DFT results

[r²SCAN] orthorhombic La(CN2)F (space group No. 63): mass per unit volume = 4.95 g cm⁻³, energy above the convex hull of competing phases = -18 meV per atom, cohesive energy Ec = 6.30 eV/atom
[r2SCAN+D4] trigonal antimony telluride (Sb2Te3) (space group No. 164): mass per unit volume = 6.18 g cm⁻³ [lab value: Sb2Te3 (tetradymite, R-3m): density = 6.44 g/cm³]
[r2SCAN+rVV10] Na2Ga7Ge (space group P-4m2): mass per unit volume = 5.12 g cm⁻³, cohesive energy Ec = 2.90 eV/atom, total density of states (TDOS) at EF = 0.194 per eV per atom
[r²SCAN] chalcopyrite silver indium sulfide: mass per unit volume = 4.84 g cm⁻³, energy above the convex hull of competing phases = -32 meV per atom, cohesive energy Ec = 3.36 eV/atom [lab value: density = 5 g/cm³ (chalcopyrite, low-temperature form)]
[r2SCAN+rVV10] tetragonal CaCu4P2 (space group No. 136): mass per unit volume = 6.03 g cm⁻³, energy above the convex hull of competing phases = -24 meV per atom, cohesive energy Ec = 4.21 eV/atom, total density of states (TDOS) at EF = 0.17 per eV per atom
[r²SCAN] orthorhombic Ba2Sc2O5 (space group No. 55): mass per unit volume = 5.24 g cm⁻³, energy above the convex hull of competing phases = 18 meV per atom, cohesive energy Ec = 6.34 eV/atom
[r²SCAN] Sc16MnCu32Ga15 (space group Im-3m): mass per unit volume = 6.92 g cm⁻³, energy above the convex hull of competing phases = 30 meV per atom, cohesive energy Ec = 4.05 eV/atom, total density of states (TDOS) at EF = 0.35 per eV per atom
[r²SCAN] tetragonal BaAg2Sn2 (space group No. 139): mass per unit volume = 7.24 g cm⁻³, energy above the convex hull of competing phases = -13 meV per atom, total density of states (TDOS) at EF = 0.35 per eV per atom [lab value: density = 7.47 g/cm³ (ThCr2Si2 type, X-ray density, X-ray diffraction)]